DFT results

- MgNi8 (I4/mmm): DFT-r2SCAN magnetic moment per atom 0.52 Bohr magnetons per atom